## Bi4Al3GaO12 (P-1)
SevenNet-0 (machine-learned potential) results
incompressibility: 158 GPa

## RbSrSbCl₆ (P312)
PET-OMAD-S+D3(BJ) (machine-learned potential) results
remark: doubtful: it relaxed to a cell whose proportions differ from the given one's by over 8%
incompressibility: 16 GPa

## Sc₂HfNbGe₂ (P4̄m2)
MACE-MPA-0 (machine-learned potential) results
incompressibility: 99 GPa

## GaBiO₄ (Cmmm)
SevenNet-l3i5 (machine-learned potential) results
incompressibility: 139 GPa

## AlPGeS (P3m1)
DFT-LDA results
incompressibility: 35 GPa

## Ti2TaZrN4 (I4/mmm)
DFT (PBEsol) results
incompressibility: 304 GPa

## diindium pentatelluride (I4/m)
MACE-MPA-0 (machine-learned potential) results
incompressibility: 13 GPa

## ZrRhAl₅ (P4/mmm)
HSE06 hybrid DFT results
incompressibility: 123 GPa

## ordered Zr₃Sn₀.₅Si₀.₅ (Pm3̄)
HSE06 hybrid DFT results
incompressibility: 107 GPa

## cubic BaNbO₃
PET-OMAD-S (machine-learned potential) results
incompressibility: 178 GPa

## NiTaP₂ (P6₃/mmc)
DFT (PBEsol) results
incompressibility: 202 GPa

## Nb2AuC (P63/mmc)
PET-OMAD-S (machine-learned potential) results
incompressibility: 189 GPa

## ordered Mg₀.₆Zn₀.₄Se (R3̄m)
MACE-MPA-0 (machine-learned potential) results
incompressibility: 66 GPa

## Ta₂Mn₂IrRh₃ (Fmmm)
DFT (PBEsol) results
incompressibility: 253 GPa

## TaNb3Ga4 (Cm)
PET-MAD-S 1.6 (machine-learned potential) results
incompressibility: 153 GPa

## GaAl4N5 (I4/m)
PET-OMAD-S (machine-learned potential) results
incompressibility: 259 GPa